DFT results

* hexagonal Ni₃CuSi₂ (space group P6/mmm, No. 191): MACE-MPA-0 (machine-learned potential) G_VRH 74.89 GPa, modulus of elasticity (Hill average) 192.5 GPa, elastic stiffness c11 237.5 GPa, elastic stiffness c12 91.85 GPa, elastic stiffness c13 90.77 GPa, elastic stiffness c33 336.0 GPa